Computed values

crystal & space group & system & method & remark & maximum zone-center phonon frequency (no LO-TO splitting) [cm⁻¹] \\
\hline
CsRbH$_{2}$S$_{2}$ & Pm, no. 6 & +0.75% (100) biaxial strain & DFT (PBEsol) & doubtful: the differences between the cells may be largely numerical noise or rounding; without LO-TO splitting & 2569 \\
ScPd$_{4}$ZnGa$_{2}$ & P4/mmm, no. 123 & - & DFT (PBEsol) & without LO-TO splitting & 261 \\
AuCuIn$_{4}$ & P4/mmm, no. 123 & - & HSE06 hybrid DFT & without LO-TO splitting & 160 \\
SrCuIrGe2 & I-4m2 & - & PET-OMat-S (machine-learned potential) & without LO-TO splitting & 215 \\